Calculated properties

At the r2SCAN+rVV10 level, monoclinic CuOF2 (C2/m, monoclinic) shows an effective mass of electrons in the layer plane of 5.4 m_0, a density of states effective mass for electrons of 23 m_0, a NC (300 K) of 2.7e+21 cm^-3, an energy offset of the next same-spin conduction band of 0.00 eV, a hole effective mass mh* of 9.6 m_0 and an in-plane hole mass of 6.4 m_0. At the r2SCAN+rVV10 level, monoclinic HgPdS2 (C2/c, monoclinic) shows an effective mass of electrons in the layer plane of 0.37 m_0, a density of states effective mass for electrons of 0.63 m_0, a NC (300 K) of 1.3e+19 cm^-3, an energy offset of the second conduction band from the first of 0.58 eV, a hole effective mass mh* of 1.6 m_0 and an in-plane hole mass of 1.8 m_0. According to r2SCAN+rVV10, monoclinic NaB(OH)4 (sodium tetrahydroxyborate) (P21/c, monoclinic) has an effective mass of electrons in the layer plane of 0.56 m_0, a density of states effective mass for electrons of 0.55 m_0, a NC (300 K) of 1e+19 cm^-3, an energy offset of the second conduction band from the first of 1.10 eV, a hole effective mass mh* of 8.7 m_0 and an in-plane hole mass of 6.5 m_0. According to r2SCAN+U+rVV10, monoclinic CoBrF (C2/m, monoclinic) has an effective mass of electrons in the layer plane of 15 m_0, a density of states effective mass for electrons of 11 m_0, a NC (300 K) of 8.6e+20 cm^-3, an energy offset of the next same-spin conduction band of 0.07 eV, a hole effective mass mh* of 1.1 m_0 and an in-plane hole mass of 0.76 m_0. At the r2SCAN+rVV10 level, LiZnI3 (P-1) shows an effective mass of electrons in the layer plane of 0.70 m_0, a density of states effective mass for electrons of 1.2 m_0, a NC (300 K) of 3.2e+19 cm^-3, an energy offset of the second conduction band from the first of 0.50 eV, a hole effective mass mh* of 1.5 m_0 and an in-plane hole mass of 3.0 m_0. According to r2SCAN+rVV10, Cu2GeF8 (C2/m) has an effective mass of electrons in the layer plane of 30 m_0, a density of states effective mass for electrons of 15 m_0, a NC (300 K) of 1.4e+21 cm^-3, an energy offset of the next same-spin conduction band of 0.13 eV, a hole DOS mass mdh of 43 m_0 and a NV (300 K) of 7e+21 cm^-3. According to r2SCAN+rVV10, monoclinic C14H12CoF2O6 (P21/c, monoclinic) has an effective mass of electrons in the layer plane of 9.3 m_0, a density of states effective mass for electrons of 4.9 m_0, a NC (300 K) of 2.8e+20 cm^-3, an energy offset of the next same-spin conduction band of 0.00 eV, an E_CBM(opposite spin) − E_CBM of 0.71 eV and a hole effective mass mh* of 13 m_0. At the r2SCAN+rVV10 level, monoclinic CrVS4 (C2, monoclinic) shows an effective mass of electrons in the layer plane of 2.0 m_0, a density of states effective mass for electrons of 6.5 m_0, a NC (300 K) of 4.2e+20 cm^-3, an energy offset of the next same-spin conduction band of 0.06 eV, an E_CBM(opposite spin) − E_CBM of 0.04 eV and a hole effective mass mh* of 1.3 m_0. At the r2SCAN+rVV10 level, orthorhombic KMgAsO4·6H2O (Pmn21, orthorhombic) shows an effective mass of electrons in the layer plane of 0.52 m_0, a density of states effective mass for electrons of 0.52 m_0, a NC (300 K) of 9.3e+18 cm^-3, an energy offset of the second conduction band from the first of 1.14 eV, a hole effective mass mh* of 27 m_0 and an in-plane hole mass of 28 m_0. At the r2SCAN+rVV10 level, PtTe2F (C2/m) shows an effective mass of electrons in the layer plane of 0.20 m_0, a density of states effective mass for electrons of 1.1 m_0, a NC (300 K) of 3e+19 cm^-3, an energy offset of the second conduction band from the first of 0.92 eV, a hole effective mass mh* of 0.48 m_0 and an in-plane hole mass of 0.50 m_0. At the r2SCAN+rVV10 level, triclinic LiSc2I6 (P-1, triclinic) shows an effective mass of electrons in the layer plane of 1.5 m_0, a density of states effective mass for electrons of 2.4 m_0, a NC (300 K) of 9.1e+19 cm^-3, an energy offset of the next same-spin conduction band of 0.04 eV, a hole effective mass mh* of 13 m_0 and an in-plane hole mass of 9.6 m_0. At the r2SCAN+rVV10 level, orthorhombic TlNCl (Immm, orthorhombic) shows an effective mass of electrons in the layer plane of 1.3 m_0, a density of states effective mass for electrons of 3.2 m_0, a NC (300 K) of 1.5e+20 cm^-3, an energy offset of the second conduction band from the first of 0.16 eV, a hole effective mass mh* of 1.1 m_0 and an in-plane hole mass of 0.77 m_0. According to r2SCAN+rVV10, monoclinic LiHBrCl (Cm, monoclinic) has an effective mass of electrons in the layer plane of 0.56 m_0, a density of states effective mass for electrons of 0.47 m_0, a NC (300 K) of 8.2e+18 cm^-3, an energy offset of the second conduction band from the first of 1.84 eV, a hole effective mass mh* of 1.9 m_0 and an in-plane hole mass of 1.4 m_0. According to r2SCAN+U+rVV10, Cr2O5 (P-1) has an effective mass of electrons in the layer plane of 6.6 m_0, a density of states effective mass for electrons of 4.7 m_0, a NC (300 K) of 2.6e+20 cm^-3, an energy offset of the next same-spin conduction band of 0.07 eV, a hole effective mass mh* of 6.7 m_0 and an in-plane hole mass of 5.3 m_0. At the r2SCAN+rVV10 level, monoclinic Zn2(O2)F4 (C2/m, monoclinic) shows an effective mass of electrons in the layer plane of 18 m_0, a density of states effective mass for electrons of 8.6 m_0, a NC (300 K) of 6.3e+20 cm^-3, an energy offset of the next same-spin conduction band of 0.01 eV, a hole DOS mass mdh of 34 m_0 and a NV (300 K) of 5e+21 cm^-3. According to r2SCAN, monoclinic Au2F5 (C2/c, monoclinic) has an effective mass of electrons in the layer plane of 0.71 m_0, a density of states effective mass for electrons of 4.5 m_0, a NC (300 K) of 2.4e+20 cm^-3, an energy offset of the next same-spin conduction band of 0.00 eV, a hole effective mass mh* of 3.2 m_0 and an in-plane hole mass of 4.0 m_0. According to r2SCAN+rVV10, monoclinic EuSnI4 (P2/m, monoclinic) has an effective mass of electrons in the layer plane of 0.42 m_0, a density of states effective mass for electrons of 0.86 m_0, a NC (300 K) of 2e+19 cm^-3, an energy offset of the next same-spin conduction band of 0.49 eV, an E_CBM(opposite spin) − E_CBM of 0.04 eV and a hole effective mass mh* of 27 m_0. At the r2SCAN+rVV10 level, monoclinic C8H6AgN3 (P21/c, monoclinic) shows an effective mass of electrons in the layer plane of 2.4 m_0, a density of states effective mass for electrons of 2.0 m_0, a NC (300 K) of 7.2e+19 cm^-3, an energy offset of the second conduction band from the first of 0.10 eV, a hole effective mass mh* of 2.2 m_0 and an in-plane hole mass of 1.7 m_0. At the r2SCAN+rVV10 level, triclinic C12H12CdCl2N2O2 (P-1, triclinic) shows an effective mass of electrons in the layer plane of 2.2 m_0, a density of states effective mass for electrons of 2.7 m_0, a NC (300 K) of 1.1e+20 cm^-3, an energy offset of the second conduction band from the first of 1.57 eV, a hole effective mass mh* of 4.8 m_0 and an in-plane hole mass of 4.8 m_0. At the r2SCAN+U+rVV10 level, CrSbBr6 (C2) shows an effective mass of electrons in the layer plane of 9.1 m_0, a density of states effective mass for electrons of 8.0 m_0, a NC (300 K) of 5.7e+20 cm^-3, an energy offset of the next same-spin conduction band of 0.01 eV, a hole effective mass mh* of 2.7 m_0 and an in-plane hole mass of 2.5 m_0. At the r2SCAN+U+rVV10 level, monoclinic CoMnO4 (C2/m, monoclinic) shows an effective mass of electrons in the layer plane of 0.92 m_0, a density of states effective mass for electrons of 0.91 m_0, a NC (300 K) of 2.2e+19 cm^-3, an energy offset of the next same-spin conduction band of 0.78 eV, an E_CBM(opposite spin) − E_CBM of 0.21 eV and a hole effective mass mh* of 2.3 m_0. At the r2SCAN+rVV10 level, KScGe2Cl8 (P-1) shows an effective mass of electrons in the layer plane of 2.5 m_0, a density of states effective mass for electrons of 5.7 m_0, a NC (300 K) of 3.4e+20 cm^-3, an energy offset of the second conduction band from the first of 0.10 eV, a hole effective mass mh* of 2.4 m_0 and an in-plane hole mass of 3.5 m_0. According to r2SCAN+rVV10, monoclinic HoI2Cl (C2/m, monoclinic) has an effective mass of electrons in the layer plane of 1.2 m_0, a density of states effective mass for electrons of 2.7 m_0, a NC (300 K) of 1.1e+20 cm^-3, an energy offset of the second conduction band from the first of 0.05 eV, a hole effective mass mh* of 1.1 m_0 and an in-plane hole mass of 1.3 m_0. According to r2SCAN, orthorhombic CuCN2 (copper carbodiimide) (Cmcm, orthorhombic) has an effective mass of electrons in the layer plane of 0.52 m_0, a density of states effective mass for electrons of 5.7 m_0, a NC (300 K) of 3.4e+20 cm^-3, an energy offset of the next same-spin conduction band of 0.00 eV, a hole effective mass mh* of 0.31 m_0 and an in-plane hole mass of 0.20 m_0.